{"formula": "Y2ZnTiO6", "sg": "P21/c, #14", "case": "electrons as charge carriers", "xc": "r2SCAN + spin-orbit coupling", "thermoelectric power at 300 K and a carrier density of 1e+18 cm⁻³ [μV/K]": -582, "thermoelectric power at 300 K and a carrier density of 1e+19 cm⁻³ [μV/K]": -386, "thermoelectric power at 300 K and a carrier density of 1e+20 cm⁻³ [μV/K]": -200, "thermoelectric power at 300 K and a carrier density of 1e+21 cm⁻³ [μV/K]": -78}
{"formula": "SrZnO2", "sg": "Pnma, #62", "case": "electrons as charge carriers", "xc": "r2SCAN + spin-orbit coupling", "thermoelectric power at 300 K and a carrier density of 1e+18 cm⁻³ [μV/K]": -356, "thermoelectric power at 300 K and a carrier density of 1e+19 cm⁻³ [μV/K]": -171, "thermoelectric power at 300 K and a carrier density of 1e+20 cm⁻³ [μV/K]": -49}
{"formula": "Sc3PbB", "sg": "Pm-3m", "case": "electrons", "xc": "HSE06 + spin-orbit coupling", "thermoelectric power at 300 K and a carrier density of 1e+18 cm⁻³ [μV/K]": 26, "thermoelectric power at 300 K and a carrier density of 1e+19 cm⁻³ [μV/K]": 25, "thermoelectric power at 300 K and a carrier density of 1e+20 cm⁻³ [μV/K]": 11, "thermoelectric power at 300 K and a carrier density of 1e+21 cm⁻³ [μV/K]": -24}
{"formula": "ordered Sr0.5Ca0.5CO3", "sg": "Pmc21, #26", "case": "electrons as charge carriers", "xc": "HSE06 + spin-orbit coupling", "thermoelectric power at 300 K and a carrier density of 1e+18 cm⁻³ [μV/K]": -494, "thermoelectric power at 300 K and a carrier density of 1e+19 cm⁻³ [μV/K]": -299, "thermoelectric power at 300 K and a carrier density of 1e+20 cm⁻³ [μV/K]": -124, "thermoelectric power at 300 K and a carrier density of 1e+21 cm⁻³ [μV/K]": -49}
{"formula": "YWN3", "sg": "C2/c, #15", "case": "p-type conduction", "xc": "HSE06 + spin-orbit coupling", "thermoelectric power at 300 K and a carrier density of 1e+18 cm⁻³ [μV/K]": 532, "thermoelectric power at 300 K and a carrier density of 1e+19 cm⁻³ [μV/K]": 335, "thermoelectric power at 300 K and a carrier density of 1e+20 cm⁻³ [μV/K]": 150, "thermoelectric power at 300 K and a carrier density of 1e+21 cm⁻³ [μV/K]": 40}
{"formula": "RbH2PO2", "sg": "Pnma, #62", "case": "electrons as charge carriers", "xc": "r2SCAN + spin-orbit coupling", "thermoelectric power at 300 K and a carrier density of 1e+18 cm⁻³ [μV/K]": -595, "thermoelectric power at 300 K and a carrier density of 1e+19 cm⁻³ [μV/K]": -398, "thermoelectric power at 300 K and a carrier density of 1e+20 cm⁻³ [μV/K]": -208, "thermoelectric power at 300 K and a carrier density of 1e+21 cm⁻³ [μV/K]": -61}
{"formula": "BiMg2O2(AsO4)", "sg": "Cmcm, #63", "case": "p-type conduction", "xc": "r2SCAN + spin-orbit coupling", "thermoelectric power at 300 K and a carrier density of 1e+18 cm⁻³ [μV/K]": 733, "thermoelectric power at 300 K and a carrier density of 1e+19 cm⁻³ [μV/K]": 535, "thermoelectric power at 300 K and a carrier density of 1e+20 cm⁻³ [μV/K]": 337, "thermoelectric power at 300 K and a carrier density of 1e+21 cm⁻³ [μV/K]": 147}
{"formula": "ScRhF6", "sg": "R-3, #148", "case": "electrons as charge carriers", "xc": "r2SCAN + spin-orbit coupling", "thermoelectric power at 300 K and a carrier density of 1e+18 cm⁻³ [μV/K]": -752, "thermoelectric power at 300 K and a carrier density of 1e+19 cm⁻³ [μV/K]": -554, "thermoelectric power at 300 K and a carrier density of 1e+20 cm⁻³ [μV/K]": -356, "thermoelectric power at 300 K and a carrier density of 1e+21 cm⁻³ [μV/K]": -158}